Relaxed structures from a DFT study of a regular Si-O bond near the interface of SiO2 on Si0.75Ge0.25(001) strained to Si

They can include metastable forms and reference structures, such as a clean host or a free molecule. Learned potentials proposed many of the starting structures, and made any amorphous part.

A reaction's end (Ge20H9NO69Si113), relaxed in HSE06:
212
Lattice="10.8886 0 0 0 10.8886 0 0.5327 0.1803 30.2467" pbc="T T T"
O 2.824 8.194 0.168
O 8.32 2.715 0.271
Si 4.407 4.112 0.63
Si 1.672 7.097 0.608
Si 3.942 9.316 0.64
Si 1.276 1.271 0.702
Si 7.25 1.561 0.768
Si 7.456 7.377 0.781
Si 9.151 9.095 0.757
Si 9.43 3.78 0.867
Si 2.83 5.419 1.85
Si 2.817 0.033 1.967
Si 5.671 2.757 2.047
Si 8.312 5.524 1.988
Si 0.099 8.193 1.969
Si 5.585 8.206 1.951
Si 8.297 10.847 2.091
Si 0.055 2.606 2.176
Si 4.203 1.402 3.319
Si 1.507 4.075 3.309
Si 4.206 6.781 3.26
Si 1.466 9.55 3.34
Si 6.983 4.146 3.393
Si 9.698 6.808 3.378
Si 6.856 9.557 3.404
Si 9.615 1.279 3.512
Si 2.87 8.177 4.645
Si 2.875 2.766 4.701
Ge 5.529 5.45 4.739
Si 8.297 8.195 4.701
Ge 5.505 0.028 4.778
Si 8.308 2.76 4.764
Ge 0.144 5.413 4.751
Ge 0.122 10.822 4.832
Ge 1.515 1.404 6.136
Si 4.184 4.085 6.147
Ge 1.534 6.842 6.119
Ge 6.941 6.848 6.131
Si 4.149 9.507 6.126
Ge 6.927 1.419 6.162
Si 9.657 4.065 6.162
Si 9.604 9.485 6.181
Si 11.008 2.735 7.538
Si 5.545 2.77 7.533
Si 8.301 5.439 7.5
Si 2.866 5.456 7.527
Si 5.537 8.204 7.508
Si 11 8.165 7.514
Si 2.841 10.882 7.512
Si 8.289 10.897 7.53
Si 4.179 1.393 8.844
Si 9.63 1.385 8.896
Si 1.506 4.081 8.869
Si 6.945 4.1 8.878
Si 4.199 6.846 8.89
Si 9.645 6.803 8.854
Si 1.472 9.529 8.865
Si 6.908 9.546 8.869
Si 2.877 2.753 10.237
Ge 10.997 5.42 10.242
Si 2.843 8.217 10.249
Si 8.287 8.175 10.186
Ge 5.518 10.924 10.241
Si 8.294 2.765 10.266
Ge 5.569 5.458 10.269
Ge 10.99 10.877 10.272
Ge 1.501 6.812 11.644
Si 9.581 9.489 11.608
Ge 1.53 1.394 11.652
Ge 6.879 1.438 11.669
Si 4.206 4.083 11.659
Si 9.648 4.086 11.675
Ge 6.973 6.854 11.674
Si 4.155 9.586 11.653
Si 8.212 10.843 12.942
Si 11.035 2.749 13.014
Si 2.898 5.447 13.029
Si 10.917 8.125 12.969
Si 5.547 8.262 12.966
Si 5.524 2.803 13.124
Si 8.331 5.451 13.069
Si 2.855 10.926 13.104
Si 9.599 1.313 14.193
Si 4.262 6.891 14.32
Si 1.402 9.456 14.266
Si 1.541 4.088 14.383
Si 6.865 9.567 14.391
Si 4.172 1.45 14.529
Si 6.964 4.15 14.459
Si 9.631 6.833 14.469
Si 10.883 10.786 15.53
Si 8.373 2.669 15.642
Si 2.792 8.169 15.623
Ge 11.076 5.446 15.793
Ge 5.765 5.757 15.793
Si 8.232 8.244 15.758
Si 3.01 3.003 15.913
Ge 5.577 10.963 15.879
O 1.038 0.917 16.27
Si 10.047 3.65 16.944
Si 3.916 9.644 17.002
Si 9.402 9.784 17.019
Si 7.309 1.216 17.134
Si 4.213 4.617 17.052
Si 1.829 6.604 17.078
Si 0.787 2.043 17.405
O 2.294 2.651 17.402
Ge 6.944 7.153 17.455
O 3.036 5.633 17.602
O 8.361 10.926 17.622
H 2.979 10.55 17.719
O 5.009 3.995 18.328
H 9.565 4.016 18.287
O 10.012 8.988 18.327
O 6.872 2.123 18.419
O 1.165 7.286 18.403
Si 5.292 8.584 18.491
O 11.204 1.257 18.742
Si 6.357 3.519 19.086
O 7.503 4.654 19.097
Si 10.68 7.723 19.109
O 9.671 6.452 19.178
O 5.85 9.918 19.33
Si 8.065 6.2 19.51
H 7.943 8.893 19.515
O 4.745 7.582 19.69
N 7.902 8.131 20.184
Si 10.972 1.332 20.33
O 5.886 3.169 20.591
O 11.04 8.272 20.6
O 9.394 1.286 20.737
H 7.041 8.24 20.7
O 0.735 2.707 20.82
Si 5.658 10.462 20.845
H 8.626 8.303 20.878
O 4.675 0.834 20.962
O 0.768 10.889 20.976
O 3.307 3.029 21.234
O 8.011 5.911 21.164
Si 4.643 7.685 21.303
Si 4.759 2.385 21.431
O 7.11 10.905 21.385
O 1.666 5.042 21.617
Si 11.006 9.547 21.596
O 3.139 7.318 21.743
O 5.064 9.209 21.704
Si 8.613 0.358 21.813
Si 1.829 3.421 21.757
O 9.431 9.843 21.896
O 5.684 6.679 22.015
Si 7.087 5.993 22.47
Si 2.399 6.133 22.552
O 5.225 2.461 22.98
O 0.835 9.205 22.988
O 6.902 4.516 23.082
O 1.519 2.878 23.241
O 8.615 1.056 23.253
O 3.533 5.31 23.359
O 1.389 6.752 23.64
O 7.696 6.942 23.645
Si 6.11 3.411 23.942
H 1.875 3.314 24.02
Si 0.679 8.103 24.16
O 10.027 7.771 24.426
Si 8.054 1.19 24.754
O 7.096 2.485 24.816
Si 3.858 5.106 24.917
Si 8.619 7.213 24.944
O 5.167 4.186 24.994
O 7.229 10.731 25.143
O 2.589 4.291 25.517
O 1.344 8.653 25.504
O 4.076 6.539 25.604
O 9.321 1.44 25.723
O 8.808 5.811 25.744
O 7.996 8.338 25.94
O 5.47 8.789 25.973
H 2.833 10.61 26.093
Si 6.91 9.52 26.176
O 0.748 2.665 26.416
Si 4.552 7.647 26.682
Si 2.143 9.448 26.663
Si 2.008 3.574 26.845
Si 10.138 2.221 26.873
O 9.351 3.602 27.221
Si 9 5.189 27.226
O 3.245 8.402 27.269
O 3.165 2.66 27.49
O 5.354 4.155 27.674
O 6.925 10.19 27.655
O 5.393 6.837 27.812
O 1.094 9.963 27.782
O 1.629 4.742 27.878
O 10.211 6.02 27.933
O 5.365 1.452 27.994
O 7.628 5.408 28.042
O 10.311 1.158 28.088
Si 4.584 2.843 28.238
Si 6.053 5.457 28.354
Si 6.156 0.24 28.73
Si 0.588 5.53 28.819
Si 11.008 10.758 28.799
O 9.919 9.727 29.419
O 1.399 6.734 29.521
H 7.712 7.323 29.592
O 5.115 10.2 29.551
O 7.226 0.945 29.703
O 4.379 3.161 29.814
O 10.9 4.487 29.892
H 2.355 2.379 29.957
O 5.809 5.354 29.957
O 0.935 0.357 30.099

A reaction's end (Ge20H9NO69Si113), relaxed in HSE06:
212
Lattice="10.8886 0 0 0 10.8886 0 0.5327 0.1803 30.2467" pbc="T T T"
O 2.826 8.199 0.169
O 8.326 2.721 0.267
Si 4.425 4.128 0.642
Si 1.671 7.104 0.61
Si 3.943 9.322 0.644
Si 1.296 1.281 0.715
Si 7.255 1.573 0.776
Si 7.468 7.391 0.775
Si 9.162 9.117 0.756
Si 9.445 3.784 0.851
Si 2.831 5.424 1.853
Si 5.591 8.209 1.95
Si 2.826 0.037 1.98
Si 8.328 5.533 1.976
Si 0.106 8.207 1.973
Si 5.687 2.775 2.061
Si 8.299 10.857 2.101
Si 0.052 2.604 2.179
Si 4.214 1.41 3.324
Si 1.51 4.073 3.311
Si 4.211 6.785 3.265
Si 1.473 9.556 3.35
Si 7.003 4.161 3.397
Si 9.705 6.814 3.377
Si 6.858 9.558 3.408
Si 9.614 1.285 3.525
Si 2.878 2.766 4.706
Ge 5.537 5.453 4.744
Si 2.873 8.178 4.654
Si 8.3 8.194 4.706
Ge 5.508 0.03 4.784
Si 8.311 2.768 4.774
Ge 0.145 5.414 4.751
Ge 0.124 10.824 4.843
Ge 1.518 1.404 6.146
Ge 1.534 6.84 6.124
Ge 6.945 6.85 6.141
Si 4.152 9.51 6.135
Ge 6.925 1.426 6.166
Si 4.19 4.083 6.15
Si 9.661 4.069 6.171
Si 9.605 9.481 6.189
Si 11.008 2.735 7.546
Si 5.54 2.764 7.547
Si 8.303 5.437 7.513
Si 2.869 5.451 7.527
Si 5.538 8.204 7.517
Si 10.999 8.156 7.527
Si 2.841 10.88 7.526
Si 8.285 10.9 7.527
Si 4.173 1.389 8.867
Si 9.628 1.377 8.897
Si 1.51 4.077 8.872
Si 6.946 4.093 8.887
Si 4.196 6.839 8.892
Si 9.644 6.796 8.877
Si 1.472 9.52 8.877
Si 6.905 9.558 8.87
Si 8.285 8.194 10.186
Si 2.859 2.746 10.256
Si 8.292 2.75 10.272
Ge 11.01 5.407 10.258
Ge 5.564 5.451 10.27
Si 2.841 8.202 10.261
Ge 5.508 10.912 10.263
Ge 10.981 10.867 10.275
Si 9.587 9.481 11.63
Ge 1.508 1.373 11.67
Ge 6.88 1.422 11.684
Si 4.191 4.086 11.662
Si 9.664 4.052 11.676
Ge 1.502 6.807 11.672
Ge 6.952 6.883 11.651
Si 4.143 9.565 11.677
Si 8.358 5.495 12.98
Si 10.926 8.125 13.005
Si 5.525 8.242 13.009
Si 8.216 10.829 12.968
Si 11.011 2.696 13.063
Si 5.499 2.791 13.111
Si 2.903 5.447 13.06
Si 2.807 10.879 13.117
Si 9.573 1.259 14.286
Si 6.961 4.235 14.311
Si 1.544 4.061 14.382
Si 4.223 6.909 14.403
Si 1.363 9.448 14.366
Si 6.883 9.531 14.415
Si 4.137 1.399 14.496
Si 9.623 6.813 14.465
Si 8.317 2.806 15.514
Si 10.803 10.704 15.701
Ge 11.09 5.444 15.779
Ge 5.821 5.745 15.76
Si 2.745 8.168 15.765
Si 8.258 8.219 15.799
Ge 5.542 10.922 15.84
Si 3.001 2.935 15.898
O 1 0.856 16.36
Si 7.136 1.441 16.938
Si 10.018 3.651 16.875
Si 4.306 4.521 16.953
Si 3.963 9.624 17.1
Si 1.855 6.475 17.168
Si 9.601 9.4 17.277
O 8.442 0.52 17.381
Si 0.747 2.052 17.414
O 2.258 2.656 17.389
O 3.158 5.56 17.411
Ge 6.952 7.144 17.496
O 10.717 8.273 17.788
H 3.075 10.562 17.84
H 9.523 4 18.216
H 8.73 0.67 18.291
O 5.011 4.066 18.344
O 6.698 2.098 18.363
Si 5.332 8.533 18.604
O 1.362 6.59 18.733
O 11.125 1.354 18.786
N 8.849 9.566 18.841
H 7.899 9.885 18.939
Si 6.274 3.46 19.113
Si 10.878 7.335 19.101
O 7.538 4.468 19.215
O 9.645 6.286 19.251
Si 8.044 6.007 19.4
O 5.928 9.832 19.463
H 9.054 8.92 19.583
O 4.733 7.529 19.763
Si 10.902 1.27 20.374
O 11.049 8.177 20.473
O 5.795 3.113 20.595
O 9.313 1.182 20.747
O 0.7 10.784 20.903
O 4.666 0.78 21.035
O 0.638 2.602 20.994
O 7.765 6.369 20.974
Si 5.634 10.387 20.966
O 3.23 2.933 21.281
Si 4.556 7.657 21.37
Si 4.701 2.336 21.478
Si 10.96 9.417 21.504
O 7.057 10.831 21.566
O 1.582 4.947 21.708
O 3.043 7.238 21.739
O 4.909 9.189 21.781
O 9.389 9.679 21.827
Si 8.608 0.208 21.85
Si 1.774 3.331 21.864
O 5.54 6.687 22.194
Si 7.037 6.133 22.407
Si 2.347 6.059 22.595
O 6.997 4.572 22.857
O 0.824 9.092 22.882
O 5.229 2.532 22.995
O 8.754 0.885 23.295
O 1.544 2.803 23.367
O 3.502 5.24 23.371
O 7.731 6.979 23.601
O 1.371 6.694 23.708
Si 6.228 3.507 23.817
H 1.992 3.225 24.104
Si 0.687 8.091 24.139
O 10.04 7.798 24.466
O 7.251 2.567 24.632
Si 8.109 1.203 24.732
O 5.367 4.344 24.902
Si 3.954 5.111 24.905
Si 8.613 7.253 24.93
O 7.184 10.828 25.183
O 1.384 8.737 25.424
O 2.774 4.216 25.572
O 4.092 6.569 25.562
O 9.342 1.458 25.741
O 8.775 5.857 25.746
O 7.973 8.396 25.893
O 5.452 8.836 25.975
H 2.866 10.653 26.127
Si 6.891 9.571 26.172
O 0.772 2.71 26.404
Si 2.149 9.48 26.637
Si 4.544 7.669 26.659
Si 10.165 2.257 26.87
Si 2.046 3.583 26.868
O 9.364 3.633 27.201
Si 8.985 5.215 27.217
O 3.224 8.402 27.242
O 3.126 2.637 27.598
O 5.302 4.166 27.663
O 1.073 9.968 27.744
O 6.928 10.193 27.672
O 1.632 4.798 27.834
O 5.381 6.848 27.786
O 10.191 6.042 27.941
O 5.377 1.463 27.99
O 7.604 5.397 28.028
O 10.348 1.204 28.093
Si 4.58 2.839 28.266
Si 6.028 5.464 28.335
Si 6.158 0.249 28.739
Si 0.585 5.545 28.805
Si 11.032 10.786 28.785
O 9.937 9.773 29.427
O 1.388 6.742 29.529
H 7.721 7.334 29.588
O 5.109 10.215 29.556
O 7.223 0.953 29.718
O 4.429 3.146 29.847
O 10.915 4.476 29.866
O 5.794 5.372 29.941
H 2.387 2.43 30.018
O 1.002 0.37 30.062
